Q: What does r²SCAN give for As on Si's site next to S on O's site in α-quartz SiO2 in P3221 (in its lowest form at each charge) (remark: not checked against measurements)?
A: The V_rel (q = +1, EF = VBM) is 15.8 Å³, the relaxation volume in charge state +1 with the Fermi level at the conduction band minimum is 30.7 Å³, the slope of defect formation energy vs. (001) biaxial tensile strain, charge state +1, Fermi level at VBM is -59 meV/%, the rate of change of the formation energy with uniaxial-stress tensile strain along [100], q = +1, Fermi energy at the valence band edge, lowest value over orientations is -53 meV/% and the max. dE_f/dε over orientations (uniaxial stress ∥ [100], tensile ε > 0, q = +1, EF = E_VBM) is -1 meV/%.

Q: What does TASK give for Zn_Al defect near the interface between amorphous Al₂O₃ and the amorphous In₃GaZn₂O₈ beneath it (within a-Al₂O₃, 5.2 Å beyond interface 1, first shell of 5 O) (remark: one site in one model; the glass itself may hold the carrier; the same calculation in HSE06 missed its lab check)?
A: The Fermi level above the amorphous In₃GaZn₂O₈ VBM at which charge states 0 and -1 have equal formation energy is 0.07 eV.